formula	space group	system	functional	remark	result	experimental value
TiTa2NbC4	I-4m2, #119	(1 0 0) surface, film thickness 4.4 Å	rev-vdW-DF2	-	work function 3.71 eV	-
Ca3ScNBiSb	C2/c, #15	-	GAM	-	formation energy -0.64 eV per atom	-
BaZnGa2Al	I-4m2, #119	-	r2SCAN-L	-	density of states within about 0.4 eV of the Fermi level 0.338 states/eV per atom	-
KHfO3	C2/c, #15	(1 1 0) surface, film thickness 7.7 Å	LAK	-	calculated band gap 3.47 eV	-
NbRh	P4/mmm, #123	Ag_Rh, on 1 of 16 sublattice sites	r2SCAN+SOC	doubtful: it includes the strain energy of another functional's geometry	substitution energy 1.44 eV	-
TiRhCu2	I4/mmm	(100) surface, 5.3 Å film	MACE-MPA-0 (machine-learned potential)	-	surface energy 1.93 J/m²	-
W2Ru3Ir3	P-6m2, #187	neutral W_Ru, 24-atom host supercell	mBEEF	-	density of states within about 0.4 eV of the Fermi level 0.594 states/eV per atom	-
La3Au2As4	-	slab model of the (010) surface, slab thickness of about 8 Å, indexed in the ordered cell, As atoms nearest the surface replaced with Sb	HSE12+SOC	-	calculated band gap 0.00 eV	-
Ni2AuIn	Fm-3m, #225	-	DFT (LDA)	-	density of states within about 0.4 eV of the Fermi level 0.638 states/eV per atom	-
edgarite (Nb3FeS6)	P6322, #182	-	DFT-r2SCAN	doubtful: the cells may be in different spin or electronic states, so their differences needn't come from the stated change	density of states within about 0.4 eV of the Fermi level 0.424 states/eV per atom; spin polarisation near the Fermi level -45.46 %; largest spin moment on one atom 3.434 μB	ordered moment = 3.8 μB (for Fe, 4.2 K)
Y2Ir2O7	Fd-3m	F substituting for O (next to 2 Ir), 1 in 28	DFT-HSE06	-	density of states within about 0.4 eV of the Fermi level 0.274 states/eV per atom	-
Al2NP	R3m, #160	Sn_P, on 1 of 7 sublattice sites	r2SCAN+D3(BJ)-ATM	-	net spin moment of the cell 1 μB; largest spin moment on one atom 0.049 μB	-
Be2Ge2PSb2As	P1, #1	-	DFT-r2SCAN	-	formation energy -0.11 eV per atom	-
La4RhO7	C2/m	neutral O vacancy (site 3 of 4), 36-atom cell, from the pure elements	DFT-PBEsol	-	formation energy 3.14 eV	-
CuCo2Te4	I41/amd, #141	Sb_Te, on 1 of 16 sublattice sites	HISS	-	density of states within about 0.4 eV of the Fermi level 0.232 states/eV per atom	-
HgGa4Sb4Te	R3m, #160	-	DFT-r2SCAN	-	lattice constant a 4.379 Å; lattice constant c 54.23 Å	-